compound, symmetry, functional, remark, K_0 [GPa], measured
rhombohedral VGaO3, R-3, SevenNet-0 (machine-learned potential), -, 193, -
α-calcium metal, -, GGA-PBE, "doubtful: differences from other cells or methods may come from unequal k-meshes, smearings or other settings", 18, bulk modulus 18.4 GPa (0 K)
tetragonal ordered Ta0.5Nb0.5C, P4/mmm, r²SCAN, -, 326, -
monoclinic ordered Ta0.5Nb0.5P, Cm, PET-OMat-S (machine-learned potential), -, 196, -
cubic NbV3, Fm-3m, GGA-PBE, -, 177, -
orthorhombic ordered In0.25Ga0.75Sb, Pmm2, MACE-MPA-0 (machine-learned potential), -, 47, -
tetragonal Ta2N2SeS, P4mm, PET-OMat-S (machine-learned potential), -, 185, -
CoNiGeSi, P21/m, MACE-MPA-0 (machine-learned potential), -, 162, -
rhombohedral ScSbSeTe2, R3m, rVV10, -, 35, -
monoclinic titanium trisulphide, P21/m, PET-MAD-S 1.6+D3(BJ) (machine-learned potential), -, 41, -
orthorhombic PdAuSn8, C222, PET-OMat-S (machine-learned potential), -, 50, -
monoclinic In3Al3AsPSb4, Cm, PET-OMat-S (machine-learned potential), -, 45, -